At the HSE06 on r2SCAN geometries level, a primary knock-on nitrogen atom in BN (No. 216) (PKA coordinated by 4 B, 184-atom supercell, 0 K, recoil direction [-0.2 -1 -0.57], 29° from the direction to a bonded neighbor, impact parameter 0.8 Å with the B atom 1.4 Å ahead, single trajectory, PKA energy 35.7 eV) (remark: not checked against measurements) shows an energy stored in the relaxed damage of 14.49 eV.